Calculated properties

We ran r2SCAN+rVV10 on amorphous Si0.75Y0.25O0.938N0.625 (remark: a learned potential made the glass; this method failed its lab check; its conductivities tend to be low) and found that its Allen-Feldman thermal conductivity (100 K) is 0.384 W/(m K), its Allen-Feldman thermal conductivity (150 K) is 0.555 W/(m K), its Allen-Feldman thermal conductivity (200 K) is 0.681 W/(m K), its Allen-Feldman thermal conductivity (250 K) is 0.775 W/(m K), its Allen-Feldman thermal conductivity (400 K) is 0.941 W/(m K) and its Allen-Feldman thermal conductivity (500 K) is 1.00 W/(m K).